Computed values

We ran optB88-vdW//rev-vdW-DF2 on the reaction Hf(NH2)Cp2Cl2* → HfCp2(NH)Cl2* + H* on Hf/N-terminated HfN(100) (remark: this method puts whole depositions too far uphill; an adsorbate's ring lies on the surface, and has nearly left its metal) and found that its reaction energy with each species adsorbed separately is -0.07 eV.
We ran RPBE//r²SCAN+rVV10 on the reaction WCl4* → WCl3* + Cl* (further dissociation; following WCl5 → WCl4* + Cl*; the grafted W is bonded to four Rh of the surface) on clean rhodium (111) surface (slab model with a 0.99 nm² lateral cell) (remark: not checked against measurements; its electronic state is in doubt; r2SCAN+rVV10's magnetism here may be an artefact) and found that its reaction energy for forming the product at the most favorable site found is -0.08 eV.
We ran RPBE//rev-vdW-DF2 on the elementary step NH3* → NH2* + H* over Ru(10-15) in the presence of 1.8 adsorbed PhEt molecules per nm² (1.69 nm² cell, PhEt: ethylbenzene) (remark: not checked against measurements) and found that its reaction energy with each species adsorbed separately is -0.51 eV.
When the etch step (*Ge)2(*SiF)SiF + F(g) → Si-F-Si, with the radical bridging the two atoms whose bond has parted (F• breaking the Si-Si dimer bond; Ge in place of two of the site's Si neighbours) on Si(100)-(2×1) surface with every surface dimer terminated by one F per atom (periodic surface cell, 1.18 nm² in area) is calculated with RPBE//r²SCAN+rVV10 (remark: not checked against measurements; the product isn't quite the equation's), the best-site reaction energy, ΔE_r, with the separated reactants as the zero of energy is -3.57 eV.